{"formula": "MgFe3B8O16", "sg": "P2", "xc": "r2SCAN+U", "magnetization M [Bohr magnetons per atom]": 0.0}
{"formula": "Ca2Si5N8", "sg": "Cc", "xc": "DFT-HSE06", "magnetization M [Bohr magnetons per atom]": 0.0}
{"formula": "LiCoSCl", "sg": "I212121", "xc": "DFT-r2SCAN", "magnetization M [Bohr magnetons per atom]": 0.0}
{"formula": "NbTe2Br2", "sg": "C2/m", "xc": "r2SCAN+rVV10", "magnetization M [Bohr magnetons per atom]": 0.0}
{"formula": "Co5Fe4S8", "sg": "F-43m", "xc": "DFT-PBE", "magnetization M [Bohr magnetons per atom]": 0.0}
{"formula": "scheelite-type CaMoO4", "sg": "I41/a", "xc": "DFT-PBEsol", "magnetization M [Bohr magnetons per atom]": 0.0}
{"formula": "Tb2Pd7Au7", "sg": "P-42m", "xc": "DFT-r2SCAN", "remark": "4f moments left out", "magnetization M [Bohr magnetons per atom]": 0.0}
{"formula": "Pb2O3", "sg": "P63", "xc": "DFT-r2SCAN", "magnetization M [Bohr magnetons per atom]": 0.0}
{"formula": "SrMg2Br6", "sg": "R-3", "xc": "HSE06+D3", "magnetization M [Bohr magnetons per atom]": 0.0}
{"formula": "D8m Mo5Si3", "xc": "DFT-PBE", "magnetization M [Bohr magnetons per atom]": 0.0}
{"formula": "Ti2Ni3Al", "sg": "P-3m1", "xc": "DFT-PBE", "magnetization M [Bohr magnetons per atom]": 0.0}
{"formula": "CsCdP7", "sg": "P321", "xc": "DFT-r2SCAN", "magnetization M [Bohr magnetons per atom]": 0.0}
{"formula": "Ta5C3Sb", "sg": "P-3m1", "xc": "r2SCAN+rVV10", "magnetization M [Bohr magnetons per atom]": 0.0}
{"formula": "MnPa2O6", "sg": "C2/c", "xc": "PBE+U", "magnetization M [Bohr magnetons per atom]": 0.0}
{"formula": "RbBiSiS4", "sg": "P21/c", "xc": "r2SCAN+rVV10", "magnetization M [Bohr magnetons per atom]": 0.0}
{"formula": "NaYSe2", "sg": "Fd-3m", "xc": "DFT-PBE", "magnetization M [Bohr magnetons per atom]": 0.0}